| compound | symmetry | theory | remark | ΔE_mix vs. Cmcm Ti3Co2Si3 and Cmcm Mo3Co2Si3 [meV per atom] |
|---|---|---|---|---|
| TiMo5Co4Si6 | Amm2 | PBEsol | doubtful: it includes the strain energy of another functional's geometry | -26.55 |